First-principles data

At the GGA-PBEsol level, tetragonal ScHfGa (space group P4/nmm) shows an average volume per atom of 20.4 Å³/atom.